Computed values

Experiment gives LiIn (Fd-3m) a density of 5.158 g/cm³ (single crystal, 293 K). With r2SCAN meta-GGA, we obtain for LiIn (space group Pm-3m) a density of 5.342 g/cm^3, a nearest-neighbor distance averaged over all atoms of 2.908 Å, a unit-cell edge length a of 3.357 Å and a closest interatomic contact involving indium of 2.908 Å. Calculations on NiRhFe2 (space group P4/mmm) with PET-OMat-S (machine-learned potential) yield a lowest optical phonon frequency at Γ (imaginary shown as negative) of 93.55 cm-1. With SevenNet-0 (machine-learned potential), we obtain for NbTaS5 (space group Amm2) (remark: doubtful: it relaxed to a cell whose proportions differ from the given one's by over 8%) a cell volume per atom of 25.2 Å³ per atom. With PET-MAD-S 1.6 (machine-learned potential), we obtain for Al3In2As5 (space group C2) (-1% biaxial strain in the (001) plane) a cell volume per atom of 24.6 Å³ per atom.